* orthorhombic BaSi2 (Pnma), -1% uniaxial deformation along [010]: DFT-r2SCAN lowest zone-centre optic mode frequency (negative when imaginary) 54.67 cm^-1